DFT results

Within rev-vdW-DF2, the reaction Ir(MeCp)(cod)* + O* → Ir(cyclo[CCH2CH2CHCHCH2CH2CH])(MeCp)* + OH* on Ir(111) (cod: 1,5-cyclooctadiene) (remark: this method missed its lab check; a lower path, on which other bonds change too, may exist) is found to have an E_a relative to separately adsorbed reactants of 1.08 eV.
The reaction [C4H12NSi]* + Ru(dmbd)(CO)3 → [C4H12NSi]Ru(dmbd)(CO)2* + CO (Ru(dmbd)(CO)3 = tricarbonyl(2,3-dimethylbutadiene)ruthenium) at a full inhibitor layer of bis(dimethylamino)dimethylsilane (bound by SiMe2(NMe2)2 + H* → SiC4H12N* + C2H7N; 2.1 per nm²) on non-crystalline SiO2 with 4.1 surface OH groups per square nanometer (lateral cell area 1.45 nm², under 10 Pa of gas) was studied in transition-state theory on HSE06-D3(BJ)//r2SCAN+rVV10 (remark: not checked against measurements; an unconfirmed saddle; one patch of a glass that a learned potential made; the slab has a lower form; with estimated vibrations), where its Arrhenius activation energy for reaction from the adsorbed state (250 °C) equals 2.02 eV, its log10 k_fwd (k_fwd in s⁻¹, adsorbed reactant) at 250 °C equals -8.4, its log k_b (base 10, backward reaction, s⁻¹) at 250 °C equals 6.1 and its decadic logarithm of the reaction probability per incident molecule at 250 °C equals -20.5.
Within HSE06, interstitial Zn in AlSb in F-43m is found to have a nearest-neighbour distance d_NN of Zn (neighbour: Sb), charge +2 of 2.64 angstrom and a nearest-neighbour distance d_NN of Zn (neighbour: Al), charge 0 of 2.69 angstrom.
Within ωB97M-V//ωB97X-D3(BJ), the gas-phase abstraction Ru(C2H5)Cp(CO)2 + Cl → Ru(C2H4)Cp(CO)2 + HCl (remark: this method missed its lab check on transition metals' reaction enthalpies) is found to have a 298 K reaction enthalpy of -48.3 kJ mol⁻¹, a Gibbs free energy of reaction at 100 °C and 1 bar of -61.2 kJ mol⁻¹, a Gibbs free energy of reaction at 200 °C and 1 bar of -65.0 kJ mol⁻¹, a Gibbs free energy of reaction at 300 °C and 1 bar of -68.8 kJ mol⁻¹ and a Gibbs free energy of reaction at 400 °C and 1 bar of -72.8 kJ mol⁻¹.
CHOH(ads) → CH(ads) + OH(ads) on mixed-terminated (N/Ti) TiN(100) was studied in rev-vdW-DF2, where its breaking C-O bond distance at the TS equals 1.99 angstrom, its absolute value of the transition-state imaginary frequency, frozen slab equals 294 1/cm, its net Bader charge of the adsorbate at the transition state equals -0.31 e and its change in forward activation energy on including zero-point energy equals -0.07 eV.
thermal ALD, film: CoAl, starting surface: CoAl(110), mixed Al/Co termination, pulse sequence: Co(CO)3(NO), Al(CH3)3 (doses: 10 Pa for 2 s then 100 Pa for 10 s, with 5 s purges) was studied in a mean-field microkinetic model on optB88-vdW//rev-vdW-DF2 (worse than guessing on published processes) (remark: this model missed its lab check; growth from the precursor alone may be false; the model has no sink for the precursor's carbon, so any that stays limits growth; saturation is unsure, as dense layers rebuild the surface; no growth of CoAl, with solid C favoured; that may be false, as this functional puts deposition too far uphill), where its net Al GPC at 200 °C equals 0.00 atoms/nm² and its net Co GPC at 200 °C equals 0.00 atoms/nm².
the aqueous reaction H3PO4 + Si(OH)3(OSi(OH)3) → Si(OH)3(OP(O)(OH)2) + Si(OH)4 (undissociated molecules at 1 mol/L in pure water, no explicit solvent) was studied in ωB97M-V/SMD//B3LYP-D4 (remark: checked against only a few measurements), where its Gibbs free energy of reaction at 25 °C equals 7.5 kJ mol⁻¹ and its electronic energy change of the reaction equals 7.2 kJ mol⁻¹.
Al(Me-amd)(CH3)2 adsorbed on Ru(10-15) (Me-amd: N,N'-dimethylacetamidinate) was studied in detailed balance with unit sticking on optB88-vdW//rev-vdW-DF2 (remark: the same calculation in rev-vdW-DF2 missed its lab check on binding energies; some starts fell apart, so it may be short-lived), where its log10(k_des/s⁻¹) at 200 °C equals -9.7, its log10(k_des/s⁻¹) at 300 °C equals -4.3 and its log10(k_des/s⁻¹) at 400 °C equals -0.5.
gaseous HfF4(thf)⁻ (doublet, anion of: tetrafluoro(tetrahydrofuran)hafnium) was studied in ωB97X-D3(BJ) (remark: the ion is at best metastable), where its Hf partial atomic charge (Hirshfeld) equals 0.35 e, its lowest Hirshfeld partial charge on any F atom equals -0.36 e, its maximum Hirshfeld partial charge among the F atoms equals -0.34 e, its Hirshfeld charge on the tetrahydrofuran ligand equals 0.03 e, its Hirshfeld spin density on Hf equals 0.93 and its Hirshfeld spin population per F atom equals 0.01.
Within LAK on r2SCAN geometries, SiGe (F-43m) with In on 3.7% of the Si sites (8.7×10²⁰ cm⁻³) (ordered alloy, periodic array of neutral dopants, at the undoped r2SCAN lattice, no spin-orbit coupling) (remark: not checked against measurements) is found to have a height of the L valley above the bottom of the conduction band in the pure host of 0.451 eV and a L-valley energy shift with respect to the CB edge due to doping of 0.004 eV.
Nb5Ga13 in Cmmm (r2SCAN structure, axes c < a < b) was studied in r2SCAN with spin–orbit coupling, where its v_F (Fermi-surface average) equals 4.56 ×10⁵ m/s.
Within RPBE on rescaled rev-vdW-DF2 geometries, substitutional P on one Si site 0.6 Å below the Si-terminated C54-TiSi2(111) surface (indices refer to a cell with a < b < c) (remark: the same calculation in rev-vdW-DF2 missed its lab check on pure metals; the clean surface is partly reconstructed) is found to have a formation energy of substitutional P at the Si site relative to PH3(g) − 3/2 H2(g) and Si(s) of -0.59 eV and a segregation energy E_seg with respect to the same type of site at a depth of 4.4 Å (negative if this site is favoured) of -0.48 eV.
C on O's site in a stack of amorphous HfO2 and amorphous SiO2 between TiN(001) electrodes with 1.7 more O per nm² (interface 1 (with the amorphous HfO2), 2.1 Å from the electrode's outermost plane, site with 2 Hf + 1 Ti neighbours, 8.6×10¹³ per cm²) was studied in PBEsol (remark: one site in one model; includes a wider rearrangement of the stack; only its sign was checked against measurements), where its Δφ_bn (positive if EWF rises) equals -0.01 eV.
Sc-doped In2O3 (Ia-3, 6.25% of In sites substituted, 1.9×10²¹ cm⁻³) (periodic array of neutral dopants, site beside 6 O, at the undoped r2SCAN lattice, a competing form, moved to the site beside 6 O, site symmetry -3) was studied in r2SCAN (remark: not checked against measurements), where its energy relative to the preferred form with site symmetry 2 equals 0.05 eV, its average distance from Sc to its nearest neighbors equals 2.143 angstrom and its shift of Sc away from its nominal lattice site equals 0.00 angstrom.
CHCN(ads) on RuAl(100) with Al termination was studied in optB88-vdW//rev-vdW-DF2 (remark: the same calculation in rev-vdW-DF2 missed its lab check), where its E_f [CH4(g)/NH3(g)/H2(g) reference] equals 2.57 eV.
Within RPBE, Cl on Al's site in Al3Nb in I4/mmm (the 2b Al site, D022 structure) (remark: not checked against measurements) is found to have a formation energy above that of the most favorable Cl site, at the Al-rich extreme where the formation energy of a native defect falls to zero of 2.87 eV, a formation energy above that of the most favorable Cl site, at the Nb-rich extreme where the formation energy of a native defect falls to zero of 0.04 eV and a formation energy relative to the most stable Cl site, at the midpoint of the chemical potential range of 0.96 eV.